When Br₄CsInPb [I4mm] is calculated with r2SCAN+rVV10, the minimum Pb–Br interatomic distance is 2.84 Å, the minimum In–Br interatomic distance is 2.88 Å and the minimum Cs–Br interatomic distance is 3.42 Å. We ran r²SCAN on Au₂BaY [P4/mmm] and found that its nearest-neighbour spacing d(Au–Au) is 3.04 Å, its minimum Y–Au interatomic distance is 3.05 Å and its minimum Ba–Au interatomic distance is 3.53 Å. When B₂Ca₃IrNi₆ [R-3m] is calculated with r²SCAN, the minimum Ni–B interatomic distance is 1.99 Å, the minimum Ni–Ir interatomic distance is 2.65 Å, the minimum Ca–Ni interatomic distance is 2.89 Å and the minimum Ca–Ir interatomic distance is 2.98 Å. We ran r²SCAN on MnPdRhSc [F-43m] and found that its minimum Mn–Rh interatomic distance is 2.74 Å, its minimum Sc–Pd interatomic distance is 2.74 Å and its minimum Sc–Rh interatomic distance is 2.74 Å. When In₂Mg₇ [P-31m] is calculated with r²SCAN, the minimum Mg–In interatomic distance is 3.13 Å and the nearest-neighbour spacing d(Mg–Mg) is 3.13 Å. We ran r²SCAN on CuHfZn [Immm] and found that its minimum Cu–Zn interatomic distance is 2.47 Å and its minimum Hf–Cu interatomic distance is 2.87 Å. When PPd₅Ta [P4/mmm] is calculated with r²SCAN, the minimum Pd–P interatomic distance is 2.46 Å, the nearest-neighbour spacing d(Pd–Pd) is 2.78 Å and the minimum Ta–Pd interatomic distance is 2.78 Å. We ran r²SCAN on PaPu₄S₅ [P-1] and found that its minimum Pa–S interatomic distance is 2.78 Å and its minimum Pu–S interatomic distance is 2.80 Å.